First-principles data

compound  symmetry  system  method  result  experiment
In2Ga3PAs4  Cm  Si substituting for Ga (site 2 of 3), 1 in 9  r2SCAN  a-axis lattice constant 7.161 Å; b-axis length 4.117 Å; c 16.85 Å; average distance from the dopant site to its 4 nearest neighbors 2.433 Å; atomic volume change ΔΩ/Ω0 0.476 %  -
HfGeZr2S8  P-42m  -  PBE  a-axis lattice constant 6.230 Å; c 6.180 Å  -
W3S4Se2  No. 8  -  PBE+D3(BJ)  a-axis lattice constant 12.45 Å; b-axis length 3.199 Å; c 9.625 Å; conventional-cell β 121.4 deg  -
ZrSnS2Se2  -  two-dimensional crystal  PBE  a-axis lattice constant 3.732 Å; b-axis length 6.623 Å; mean nearest-neighbour (NN) spacing 2.597 Å; vertical distance between the top and bottom atoms 3.207 Å; mean bond length at the Zr site for 6-fold coordination 2.655 Å  -
α2-Ti3Al  -  -  PBEsol  a-axis lattice constant 5.687 Å; c 4.604 Å  a = 5.782, c = 4.629 Å (α2, D0_19)
ordered Mo0.5W0.5Se2  -  two-dimensional crystal  PBEsol  a-axis lattice constant 3.270 Å; b-axis length 5.664 Å; vertical distance between the top and bottom atoms 3.335 Å  -
Ga3Al3As5Sb  No. 156  substitutional Zn on the Al site (ZnAl) (site 2 of 3), site fraction 1/12  PBE  a-axis lattice constant 4.094 Å; c 20.39 Å; average distance from the dopant site to its 4 nearest neighbors 2.485 Å; atomic volume change ΔΩ/Ω0 -0.425 %  -
Ta2NbN3  No. 174  substitutional Bi on the Ta site (BiTa) (3-fold site), doped with 16.7% bismuth  PBE  a-axis lattice constant 5.347 Å; c 2.906 Å; average distance from the dopant site to its 3 nearest neighbors 2.329 Å; atomic volume change ΔΩ/Ω0 3.822 %  -